DFT results

ordered Hf$_{0.5}$Zr$_{0.5}$O$_{2}$ [Pc, #7], $\mathrm{Ta_{Hf}}$–$\mathrm{N_{O}}$ center, polar orthorhombic phase, Hf and Zr in alternate (001) planes, charge -1, spin 1/2, on the O site with 2 Hf and 2 Zr at a mean 2.19 Å, about C1 symmetry, nucleus: Zr with 7 O at 2.04 to 2.25 Å, 3.46 Å from the atom with the most spin; HSE06 hybrid DFT (remark: hardly checked against measurements for such a metal; the isotropic part is numerically unsure by about 3 MHz; the isotropic part lacks core polarization); ⁹¹Zr principal hyperfine coupling constant of smallest magnitude: -11.1 MHz; ⁹¹Zr principal hyperfine coupling constant of intermediate magnitude: -12.2 MHz; zirconium-91 principal hyperfine coupling (largest in magnitude): -13.2 MHz
amorphous La2Si2O7, reaction Si-O + H2 → Si-H + H-O of one molecule with one Si-O bond, at one 1.64 Å bond picked for a low product, with the attacked Si bonded to 4 O, and the leaving O to 1 Si and 2 La at angles of 96° and 108° to the bond; PBE0-D3(BJ) on r2SCAN+rVV10 geometries (remark: the same calculation in r2SCAN+rVV10 missed its lab check on reaction energies; a learned potential made the glass; other bonds change too; the search is unsure in glasses with a metal); reaction energy ΔE referenced to the isolated molecule and the bare glass, negative if favorable: 0.38 eV
W$_{2}$C [P-31m, #162], $\mathrm{Cl_{i}}$ defect, energetically preferred site, Cl with 8 C and 6 W neighbors; r2SCAN meta-GGA (remark: rough, from a coarse k-mesh); V$_{rel}$: 14.4 Å3
reactant complex of the gas-phase ligand exchange Nb(N(CH3)2)5 + AlH(CH3)2 → NbH(N(CH3)2)4 + Al(N(CH3)2)(CH3)2, calculated as a singlet; ωB97X-D3(BJ); Al–N distance (bond formed in the reaction): 1.93 Å; Mayer bond order of the Al–N bond formed in the reaction: 0.60
Hf in place of one Si atom 2.8 Å below the Si/Ti-terminated C54-TiSi2(131) surface, axes a < b < c; RPBE on rescaled rev-vdW-DF2 geometries (remark: the same calculation in rev-vdW-DF2 missed its lab check on pure metals); substitutional energy of Hf at the Si site (μ_Hf and μ_Si from the pure solids): 1.05 eV; energy change on moving the impurity to this site from an equivalent site 4.6 Å below the surface: -0.21 eV
bare tetragonal SrTiO3(001), SrO-ended, ordered monolayer of the phosphonic acid C6H7O3P (R-PO(OH)2 → RPO3H* + H*, R = phenyl, H* on a surface anion), 2.2 molecules per nm², 2 per cell; rev-vdW-DF2 (remark: this kind of calculation missed its lab check; protons moved, so the layer isn't quite the equation's product; includes a rearrangement of the surface); d$_{SAM}$ (top uncoated-surface atom to top adsorbate atom, excl. H): 6.5 Å
amorphous-phase GeO$_{2}$, one N2 molecule, energetically preferred site in one glass model, centered 3.22 Å from the nearest atom of the unperturbed network, closest approach N–O at 3.02 Å; r2SCAN+rVV10 (remark: not checked against measurements; a learned potential made the glass); solution energy (relative to the free gas, negative if bound): -0.36 eV; solution-energy zero-point correction ΔE$_{ZPE}$: 0.03 eV
clean (110) surface of tungsten, C atom (bonded to 3 H and N; C-N 1.46 Å; one of 4 alike) of intact adsorbed Sn(NMe2)4, at a coverage of 0.88/nm²; r2SCAN ΔSCF on r2SCAN+rVV10 geometries (remark: its lab check passed, but had no case like this; at best metastable, as a reacted form is lower); C 1s BE (vs. E$_{F}$, one-point calibration to experiment): 285.21 eV
an O vacancy with added H near the interface of amorphous SiO2 on amorphous InGaZnO4 (model 2), 3.2 Å into the amorphous InGaZnO4 from interface 1; HISS (remark: one site in one model; the defect moves or rebonds away from this site; an unsure charge correction; a lower structure may be missing; includes a wider rearrangement of the stack; not checked against measurements); hydrogen binding energy (positive when bound, relative to the free atom) for E$_{F}$ at the bottom of the conduction band of amorphous InGaZnO$_{4}$: 2.97 eV
ZnEt2 adsorbed on hydroxylated monoclinic ZrO2(001), with 7.5 bridging OH per nm², coverage 0.93 per nm², intact; r2SCAN+rVV10 (remark: not checked against measurements); E$_{ads}$ (negative for stable adsorption): -1.17 eV
Rh interstitial in a-GeS$_{2}$, averaged over cells with only the lowest-energy site of each counted; HSE06 on r2SCAN geometries (remark: not checked against measurements; a learned potential made the glass; the guest binds to a flaw of the glass in some cells); ε(0/1+) − E$_{v}$: 0.89 eV; ε(1-/0) − E$_{v}$: 1.13 eV
amorphous InZnO_x (In/Zn = 2/1), O atom (neighbours In at 2.08 Å (which has 4 O), In at 2.22 Å (6 O), In at 2.25 Å (6 O), In at 2.31 Å (5 O)), pristine structure from quench run 8; r2SCAN meta-GGA (remark: not checked against measurements; a learned potential made the glass); initial-state oxygen 1s core-electron binding energy minus its mean value in the film without defects: 0.25 eV
4H-SiC, pair made of a vanadium-on-Si substitution and a F-on-C substitution, 4H polytype, charge +1, spin 3/2, on the hexagonal site of C and the quasi-cubic site of Si, about C1 symmetry, nucleus: Si with 3 C at 1.85 to 1.87 Å, 3.16 Å from the atom with the most spin; DD-PBE0 on HSE06 geometries (remark: this charge is never the stable one; a state with opposed spins is lower; the ground state is unsure; the isotropic part lacks core polarization); Si-29 contact hyperfine constant: -78.4 MHz; ²⁹Si anisotropic hyperfine parameter b (with A∥ = a + 2b): -18.5 MHz
F-covered Mo(110) (8.0 F atoms per nm² on the terrace), etch step *MoF5 + *F → MoF6(g) (the Mo is an adatom, and takes F from the terrace), simulation cell with a 1.12 nm² cross-section parallel to the surface; transition-state theory on rev-vdW-DF2//r2SCAN+rVV10 (remark: not checked against measurements; a higher saddle may lie on the way; a lower path may exist; the products lie above the transition state; the saddle may be that of another motion); lg(k/s⁻¹) for passage over the barrier at 25 °C: -7.6; lg(k/s⁻¹) for passage over the barrier at 250 °C: 0.8; lg(k/s⁻¹) for passage over the barrier at 600 °C: 5.3
Mg on Hf's site near the interface of monoclinic HfO2(001) on amorphous SiO2, 1.2 Å from interface 2 on the m-HfO$_{2}$ side, 7-fold O-coordinated site; r2SCAN meta-GGA (remark: one site in one model; involves a charge at which the stack's own anions bond to each other; the same calculation in HSE06 missed its lab check); effective correlation energy U_eff at charge state -1: 0.39 eV
reaction Ni(tmeda)Cl2* → Ni(CH3N(CH3)CH2CHN(CH3)CH3)Cl2* + H* on Al-terminated NiAl(100), tmeda: tetramethylethylenediamine; optB88-vdW//rev-vdW-DF2 (remark: the same calculation in rev-vdW-DF2 missed its lab check; the barrier may be far too high, as the path may not begin at the reactant's lowest pose; it probably has a faster way to split); forward activation barrier from the adsorbed reactant: 1.47 eV; E$_{TS}$ relative to the gas-phase reactant: -3.85 eV